Calculated properties

| compound | symmetry | functional | electron occupation of the 4d subshell per yttrium atom | normalized first moment of the occupied Y 4d projected density of states about E_F [eV] | electron occupation of the 4d subshell per palladium atom | normalized first moment of the occupied Pd 4d projected density of states about E_F [eV] | electron occupation of the 4d subshell per silver atom | normalized first moment of the occupied Ag 4d projected density of states about E_F [eV] |
|---|---|---|---|---|---|---|---|---|
| Ag₂Pd₃Y₃ | P6₃/mcm | r2SCAN | 1.9 | -2.20 | 9.3 | -3.27 | 9.8 | -4.81 |